formula; space group; theory; remark; result
orthorhombic potassium sodium magnesium hydride (KNa2MgH5); Immm, no. 71; r²SCAN; -; static k value 9
YVCu2Te4; P2/m; PET-OMat-S (machine-learned potential); without LO-TO splitting; highest Γ-point phonon frequency 189 cm^-1
monoclinic CsRbLi2HfSe4; P2, no. 3; r2SCAN+D3(BJ); -; computed minimum direct energy gap 3.151 eV
MgCd3Se3S; R3m; r²SCAN; -; computed band gap E_g 1.6 eV